Computed values

Task: estimate the revTPSS result for the neutral O self-interstitial in NbPO<sub>5</sub> (P4/nmm, no. 129) (relative to the pure elements, supercell of 28 atoms) (remark: doubtful: it includes the strain energy of another functional's geometry).
Answer: E<sub>f</sub> 1.76 eV

Q: What does WC give for a neutral Co-site vacancy in CoAl<sub>3</sub> (P4/mmm, no. 123) (Co-rich case, periodic cell with 32 atoms) (remark: doubtful: it includes the strain energy of another functional's geometry)?
A: The E<sub>f</sub> is 1.43 eV.

Task: estimate the GGA-PBE result for a neutral Si-on-vanadium antisite in A15 V<sub>3</sub>Si (Pm-3n, no. 223) (Si-rich case, periodic cell with 32 atoms) (remark: doubtful: it includes the strain energy of another functional's geometry).
Answer: E<sub>f</sub> -0.62 eV

Task: estimate the PET-OMAD-S (machine-learned potential) result for a neutral Te-on-W antisite (site 2 of 3) in W<sub>3</sub>MoSe<sub>5</sub>Te<sub>3</sub> (P3m1, no. 156) (relative to the pure elements, supercell of 36 atoms) (remark: doubtful: it includes the strain energy of another functional's geometry).
Answer: E<sub>f</sub> 2.99 eV

Q: What does r²SCAN give for a neutral C-on-Si antisite (site 2 of 3) in V2Si3C5 (P3m1) (40-atom cell, from the pure elements) (remark: doubtful: it includes the strain energy of another functional's geometry)?
A: The E<sub>f</sub> is 4.24 eV.

Q: What does GGA-PBEsol give for a neutral Nb-site vacancy in ZrNbC<sub>2</sub> (R-3m, no. 166) (relative to the pure elements, supercell of 28 atoms)?
A: The E<sub>f</sub> is 7.04 eV.

Q: What does r²SCAN give for a neutral N vacancy (next to 4 Ti and 2 Zr) in ZrTi3N4 (Cmmm) (32-atom cell, from the pure elements) (remark: doubtful: it includes the strain energy of another functional's geometry)?
A: The E<sub>f</sub> is 3.22 eV.

Task: estimate the r²SCAN result for a neutral Al-site vacancy in MgAl<sub>2</sub>O<sub>4</sub> spinel (Fd-3m, no. 227) (relative to the pure elements, supercell of 28 atoms).
Answer: E<sub>f</sub> 12.79 eV